We ran r2SCAN molecular dynamics on one impact of a neutral 25 eV Ar atom on hydroxylated monoclinic HfO2(-111), with 2.3 terminal OH and 2.3 bridging OH per nm², after adding 6.1 HF per nm² (normal incidence at 0 K, aimed 0.1 Å off the highest Hf, the path missing an H 0.9 Å above the top by 1.56 Å and a second H 0.8 Å above the top by 1.62 Å) (remark: the total energy wasn't well conserved; one trajectory, not a mean) and found that its E$_{kin}$ of the remaining atoms at the final time step (435 fs) is 5.75 eV, its increase in potential energy at the end of the 435 fs run is 11.11 eV and its energy transferred to the surrounding solid, modelled by damping, over the full 435 fs trajectory is 7.47 eV.
We ran r2SCAN molecular dynamics on one impact of a neutral 5 eV Cl atom on reconstructed β-Si$_3$N$_4$(0001) surface, free of adsorbates (θ = 0°, aim point 0.1 Å from the topmost Si, impact parameter 0.10 Å to an Si 0.6 Å below the top and 1.66 Å to an N at the top, T = 0 K) (remark: one trajectory, not a mean) and found that its E$_{kin}$ of the remaining atoms at the final time step (251 fs) is 1.51 eV, its increase in potential energy at the end of the 251 fs run is 0.29 eV and its energy transferred to the surrounding solid, modelled by damping, over the full 251 fs trajectory is 3.27 eV.